Within PBE, orthorhombic Ta2O5 [Pbam] (+3.38% shear strain between [010] and [100]) is found to have a mean electron mass of 0.72 m_e. Within LDA+U, rhombohedral Bi2FeAlO6 [R3] is found to have a mean electron mass of 2.36 m_e. orthorhombic B4NP3 [Pmm2] was studied in PBEsol, where its mean electron mass equals 0.36 m_e. A two-dimensional structure of PdTe2 (+1% biaxial strain in its plane) was studied in PBEsol (remark: doubtful), where its mean electron mass equals 0.43 m_e. Within PBE, trigonal Al3SbAs2 [P3m1] is found to have a mean electron mass of 0.09 m_e. tetragonal Pb3In2O5F2 [I4/mmm] was studied in PBEsol, where its mean electron mass equals 0.48 m_e. Experiment gives BaTiO3 (phase not stated) an electron mass of 10 m_e (smallest effective mass, slightly oxygen-deficient). rhombohedral BaTiO3 was studied in LDA, where its mean electron mass equals 0.77 m_e. Within GFN1-xTB (tight binding), trigonal W2Mo2SSe7 [P3m1] (-1.6% biaxial strain in the (0001) plane) is found to have a mean electron mass of 1.09 m_e.